Computed values

L11 silver antimony ditelluride; AM05; density of states within about 0.2 eV of the Fermi level: 0.257 states/eV per atom; mean Fermi velocity: 7.062 10⁵ m/s; shear modulus (Hill average): 23.60 GPa; Young's modulus (Hill average): 62.98 GPa; energy relative to the Cmmm structure: -89.09 meV/atom; Poisson's ratio (Hill average): 0.334
tetragonal In4GeS3 (space group I4/mmm); r²SCAN; density of states within about 0.2 eV of the Fermi level: 0.254 states/eV per atom
cubic BaCaTaNbO6 (space group F-43m), on the lattice of BaSrTaNbO6; r²SCAN; density of states within about 0.2 eV of the Fermi level: 0.270 states/eV per atom
NiCo6Ag (space group P4/mmm), at 6 GPa; optPBE-vdW; density of states within about 0.2 eV of the Fermi level: 1.196 states/eV per atom; spin polarisation near the Fermi level: -76.10 %; largest spin moment on one atom: 1.656 μB
trigonal BaSi2 (space group P-3m1), -3% uniaxial strain along [1-100], other dimensions held; HSE06; density of states within about 0.2 eV of the Fermi level: 0.214 states/eV per atom; mean Fermi velocity: 6.728 10⁵ m/s
tetragonal NiCuAl2 (space group P4/mmm), +1% biaxial strain in the (001) plane; PBEsol; density of states within about 0.2 eV of the Fermi level: 0.241 states/eV per atom; mean Fermi velocity: 9.006 10⁵ m/s; energy relative to the unstrained cell: 1.035 meV/atom
Mn2FeAs (space group F-43m), +1% uniaxial strain along [111]; PBEsol; density of states within about 0.2 eV of the Fermi level: 0.780 states/eV per atom; mean Fermi velocity: 1.665 10⁵ m/s; spin polarisation near the Fermi level: 96.84 %; largest spin moment on one atom: 2.634 μB; energy relative to the unstrained cell: 1.054 meV/atom; uniaxial stress, positive in tension: 3.061 GPa
Cs2PtF5 (space group P4/mmm), on the lattice of Fr2PtF5; PBEsol; density of states within about 0.2 eV of the Fermi level: 0.062 states/eV per atom
tetragonal Ni4GeSi3 (space group P4mm); HSE06; density of states within about 0.2 eV of the Fermi level: 0.225 states/eV per atom
tetragonal Cs3OsO4 (space group I4/mmm); WC; density of states within about 0.2 eV of the Fermi level: 0.663 states/eV per atom; spin polarisation near the Fermi level: 99.27 %; largest spin moment on one atom: 0.355 μB
hexagonal Sc3NiGa2Al3 (space group P-62m); vdW-DF-cx; density of states within about 0.2 eV of the Fermi level: 0.303 states/eV per atom
tetragonal Hf5Se4 (space group I4/m), on the lattice of Hf5Te4; PBEsol+SOC; density of states within about 0.2 eV of the Fermi level: 0.680 states/eV per atom
cubic WCo7 (space group Fm-3m), on the lattice of WCu7; PBEsol; density of states within about 0.2 eV of the Fermi level: 0.984 states/eV per atom; spin polarisation near the Fermi level: -77.99 %; largest spin moment on one atom: 2.081 μB
TaIr7 (space group Fm-3m); LDA; density of states within about 0.2 eV of the Fermi level: 0.816 states/eV per atom
Mg2ScPd3 (space group P4/mmm); LDA (VWN); density of states within about 0.2 eV of the Fermi level: 0.464 states/eV per atom
rhombohedral BaPdMnGa (space group R3m); TPSS; density of states within about 0.2 eV of the Fermi level: 0.708 states/eV per atom; mean Fermi velocity: 2.886 10⁵ m/s; spin polarisation near the Fermi level: -22.99 %; largest spin moment on one atom: 3.673 μB
In4BSb2As3 (space group R3m); PBEsol; density of states within about 0.2 eV of the Fermi level: 0.146 states/eV per atom
Pt6InGe (space group Fmmm); WC; density of states within about 0.2 eV of the Fermi level: 0.645 states/eV per atom
hexagonal Hf3Pt2NiAl3 (space group P-62m), +2.4% uniaxial strain along [0001]; r²SCAN; density of states within about 0.2 eV of the Fermi level: 0.356 states/eV per atom
RuPt4Ni3 (space group I4/mmm); BEEF-vdW; density of states within about 0.2 eV of the Fermi level: 1.616 states/eV per atom; spin polarisation near the Fermi level: -42.07 %; largest spin moment on one atom: 0.702 μB
tetragonal Rh4Ir2In2BC (space group I4/mmm); rMGGAC; density of states within about 0.2 eV of the Fermi level: 0.514 states/eV per atom
trigonal Nb3S5Se (space group P3m1), on the lattice of Re3S5Se; HSE06+D3(BJ); density of states within about 0.2 eV of the Fermi level: 0.589 states/eV per atom
trigonal ZrVMo2N4 (space group P3m1); LDA; density of states within about 0.2 eV of the Fermi level: 0.471 states/eV per atom
Ga2AlNAs2 (space group P-3m1), on the lattice of In2AlNAs2; PBEsol+D3(BJ); density of states within about 0.2 eV of the Fermi level: 0.419 states/eV per atom